Computed values

According to PBEsol, a sulfur substitutional on boron in Nb₃B₂ (P4/mbm) (1 in 12) has a density of states within about 0.4 eV of the Fermi level of 0.307 states/eV per atom.
According to PBEsol, a germanium substitutional on silicon (next to 1 Ni, 1 Si and 7 Zr) in NiZr₃Si₃ (C2/m) (8.33% Ge) has a density of states within about 0.4 eV of the Fermi level of 0.496 states/eV per atom.
According to r2SCAN, Hf4O (Pm-3m) has a density of states within about 0.4 eV of the Fermi level of 0.667 states/eV per atom.
At the rVV10 level, a tantalum substitutional on molybdenum (site 2 of 2) in VMo₃S₆Se₂ (P6̄m2) (1 in 9) (remark: doubtful: the moment doesn't fit the electron count, so bands are partly filled on this k-mesh) shows a density of states within about 0.4 eV of the Fermi level of 0.228 states/eV per atom, a spin polarisation near the Fermi level of -2.60 %, a net spin moment of the cell of 2.857 μB and a largest spin moment on one atom of 0.892 μB.